DFT results

r²SCAN+rVV10 gives atomic O adsorbed on hydroxylated α-Al2O3(1-102), with 4.1 terminal OH and 4.1 bridging OH per nm² (coverage 0.82 per nm²) (remark: a bond of the surface opens) a shortest bond from adsorbate O to surface Al of 1.90 Å, a shortest bond from adsorbate O to surface O of 1.49 Å and a shortest hydrogen bond (O-H···O, from the surface's H to the acceptor) of 1.67 Å. rev-vdW-DF2 predicts that Al(C2H5)2(acac) adsorbed on Al-terminated θ-CuAl2(001) (acac: acetylacetonate) has a shortest bond from adsorbate O to surface Al of 1.88 Å, a shortest bond from adsorbate C to surface Al of 2.14 Å, a longest Al-C bond length within the adsorbate of 1.99 Å, a longest C-C bond length within the adsorbate of 1.54 Å, a longest Al-O bond length within the adsorbate of 1.92 Å and a longest C-O bond length within the adsorbate of 1.50 Å.